[LDA] Cs2AgCoCl6 (P-3m1) (remark: doubtful: it includes the strain energy of another functional's geometry): formation energy per atom = -1.31 eV per atom
[PBEsol] TiZn₂Ag₄GeSe₈ (C2, monoclinic): formation energy per atom = -0.40 eV per atom
[r2SCAN+D3(BJ)] Nb₂HfSe₆ (C2/m, monoclinic), two-dimensional crystal, 1L: formation energy per atom = -1.03 eV per atom
[PET-OMAD-S (machine-learned potential)] Au₃Y₂La₃ (Immm, orthorhombic): formation energy per atom = -0.62 eV per atom
[HSE06] KSeO₄ (P1̄, triclinic): formation energy per atom = -0.96 eV per atom
[r²SCAN] VTiPb₃SrO₈ (Amm2, orthorhombic): formation energy per atom = -2.29 eV per atom
[MACE-MPA-0 (machine-learned potential)] Ru₅Co₃Zr₆Mg₂ (Pm, monoclinic): formation energy per atom = -0.43 eV per atom
[PET-OMAD-S (machine-learned potential)] IrSn4 (P4/nbm): formation energy per atom = -0.24 eV per atom
[r²SCAN] orthorhombic Cu₂BaSe₂: formation energy per atom = -1.05 eV per atom
[r²SCAN] Pt3Sn4 (C2/m): formation energy per atom = -0.47 eV per atom
[N12] NaH₂I (P2₁/m, monoclinic) (remark: doubtful: it includes the strain energy of another functional's geometry): formation energy per atom = -0.56 eV per atom
[PBEsol] AgTeSe₄ (P2/c, monoclinic): formation energy per atom = 0.08 eV per atom
[MACE-MPA-0 (machine-learned potential)] Co₂Ti (Pnma, orthorhombic): formation energy per atom = -0.30 eV per atom
[HSE06] In2ZrTe3 (C2/m) (remark: doubtful: it includes the strain energy of another functional's geometry): formation energy per atom = -0.62 eV per atom
[r²SCAN] GaAlMgO₄ (Imma, orthorhombic): formation energy per atom = -2.86 eV per atom
[r2SCAN+rVV10] CuNi₂Ti (P4/mmm, tetragonal): formation energy per atom = -0.28 eV per atom
[PBEsol] ordered In₂S₁.₅Se₁.₅ (C2, monoclinic): formation energy per atom = -0.52 eV per atom
[SCAN] HfNb5B4 (P4/m) (remark: doubtful: it includes the strain energy of another functional's geometry): formation energy per atom = -0.61 eV per atom
[PBEsol] In3Ga2PSb4 (Imm2): formation energy per atom = -0.08 eV per atom
[r2SCAN+D4] CuAg₂AsO₄ (P1, triclinic): formation energy per atom = -0.79 eV per atom
[HSE06] Ga₂CuLaMg (I4̄m2, tetragonal) (remark: doubtful: it includes the strain energy of another functional's geometry): formation energy per atom = -0.47 eV per atom
[SevenNet-0 (machine-learned potential)] V2W4CN5 (P3m1): formation energy per atom = -0.44 eV per atom
[rev-vdW-DF2] SiSTe (P21/c), sheet, 1 layer: formation energy per atom = -0.28 eV per atom
[BEEF-vdW] IrTiSi (Pnma, orthorhombic) (remark: doubtful: it includes the strain energy of another functional's geometry): formation energy per atom = -0.96 eV per atom
[LDA] calcium monophosphide (P6̄2m, hexagonal): formation energy per atom = -1.17 eV per atom
[r2SCAN+D3(BJ)] RhCs₄O₄ (I4/m, tetragonal) (remark: not the ground state): formation energy per atom = -1.31 eV per atom
[r²SCAN] In₃Ir (Pnma, orthorhombic) (remark: doubtful: it includes the strain energy of another functional's geometry): formation energy per atom = -0.27 eV per atom
[rVV10] CdPSe2S (C2/m), sheet, 1 layer: formation energy per atom = -0.28 eV per atom
[HSE06] Ni₄Pt₃Co₂Mn₃ (P4mm, tetragonal): formation energy per atom = -0.38 eV per atom
[LDA] Ni₂Ti₂GeSi (Pmc2₁, orthorhombic) (remark: doubtful: it includes the strain energy of another functional's geometry): formation energy per atom = -0.80 eV per atom
[AM05] Zn₆CuRuCa₂ (C2/m, monoclinic) (remark: doubtful: it includes the strain energy of another functional's geometry): formation energy per atom = 0.03 eV per atom
[rev-vdW-DF2] SbS₂ (C2/m, monoclinic): formation energy per atom = -0.35 eV per atom